{"formula": "Si₃₂C₁₆O₄₈H₃₂ supercell representing OSG (SiCOH) with one CH₂ bridge per three oxygen bridges", "case": "reaction Si-C + HBr → Si-Br + H-C of one molecule with one Si-C bond, attack on Si bonded to 2 O and 2 C, cleaving one 1.87 Å bond to C that carries 2 H and 2 Si, at 108°, 108° and 120° to that bond, site chosen for low TS energy", "xc": "r²SCAN on r²SCAN+rVV10 geometries", "remark": "not checked against measurements; the glass is a bond-switching model", "relative energy ΔE of the reactant complex (free gas + empty glass = 0) [eV]": 0.11}
{"formula": "a-SiO₂ with OH:Si = 1:6 (Si₃₆O₇₅H₆ cell)", "case": "reaction Si-O + HBr → Si-Br + H-O of one molecule with one Si-O bond, site selected as typical, Si–O distance 1.59 Å, first shell of 4 O for the attacked Si and 2 Si for the leaving O, Si–O–Si = 172°", "xc": "PBE0-D3(BJ) on r²SCAN+rVV10 geometries", "remark": "not checked against measurements; the glass is a bond-switching model", "relative energy ΔE of the reactant complex (free gas + empty glass = 0) [eV]": 0.48}
{"formula": "a-Hf₂Si₂O₅N₂", "case": "reaction Si-O + NH3 → Si-NH2 + H-O of one molecule with one Si-O bond, one typical scissile bond of 1.59 Å, first coordination shell of the attacked Si: 4 O, of the leaving O: 1 Si and 1 Hf subtending 129°", "xc": "r²SCAN+rVV10", "remark": "not checked against measurements; a learned potential made the glass; other bonds change too; the search is unsure in glasses with a metal", "relative energy ΔE of the reactant complex (free gas + empty glass = 0) [eV]": 1.37}
{"formula": "a-Ga₂O₃", "case": "reaction Ga-O + H2 → Ga-H + H-O of one molecule with one Ga-O bond, one representative bond, d(Ga–O) = 1.84 Å, forming ∠Ga–O–Ga = 99° and 129°, attacked Ga bound to 5 O, leaving O to 3 Ga", "xc": "r²SCAN+rVV10", "remark": "not checked against measurements; a learned potential made the glass; the search is unsure in glasses with a metal", "relative energy ΔE of the reactant complex (free gas + empty glass = 0) [eV]": 0.03}
{"formula": "amorphous Si:H at 10 at.% H concentration (cell composition H₁₂Si₁₀₈)", "case": "reaction Si-H + NH3 → Si-NH2 + H2 of one molecule with one Si-H bond, one 1.51 Å bond picked to give a low product, attacked Si with 1 H + 3 Si and leaving H with 1 Si", "xc": "r²SCAN on r²SCAN+rVV10 geometries", "remark": "not checked against measurements; a learned potential made the glass; some cells of the glass have a lower form", "relative energy ΔE of the reactant complex (free gas + empty glass = 0) [eV]": 0.21}
{"formula": "a-InGaZnO₄", "case": "reaction Ga-O + H2O → Ga-OH + H-O of one molecule with one Ga-O bond, one representative site: d(Ga–O) = 1.84 Å, attacked Ga neighbors 4 O, leaving O neighbors 2 Ga + 1 Zn, ∠Ga–O–X = 115°, 122° from this bond", "xc": "rev-vdW-DF2 on r²SCAN+rVV10 geometries", "remark": "not checked against measurements; a learned potential made the glass; other bonds change too; the search is unsure in glasses with a metal", "relative energy ΔE of the reactant complex (free gas + empty glass = 0) [eV]": 0.68}
{"formula": "hydrogenated amorphous carbon (a-C:H) with 36% H (modelled as C96H54)", "case": "reaction C=C + HBr → C(Br)-CH of one molecule with one C=C bond, at one 1.34 Å bond picked as typical, with the attacked C bonded to 1 H and 2 C, and the double bond's other C to 3 C at angles of 114° and 123° to the bond", "xc": "r²SCAN on r²SCAN+rVV10 geometries", "remark": "not checked against measurements; the glass is a bond-switching model; other bonds change too; the molecule is no longer intact at the start", "relative energy ΔE of the reactant complex (free gas + empty glass = 0) [eV]": 0.53}